Computed values

## MnFePt6 (P4/mmm), +3% (001) biaxial strain
PET-OMat-S (machine-learned potential) results
volume: 15.4 Å³ per atom

## FeCoPdNi (Pmmm), -3% biaxial strain in the (100) plane
EAM (force field) results
volume: 12.1 Å³ per atom